body-centered cubic Ta (110)/bixbyite Dy<sub>2</sub>O<sub>3</sub> (110) interface
functional: r2SCAN+rVV10
shortest nearest-neighbor distance across the interface: 2.00 Å
dipole potential step across the interface: 3.35 eV

a-Ge<sub>0.9</sub>Al<sub>0.1</sub>O<sub>1.95</sub> deposited on InAs
functional: dielectric-dependent PBE0
remark: a learned potential made the glass; this method failed its lab check
theoretical dielectric film band gap (E<sub>g</sub>): 6.755 eV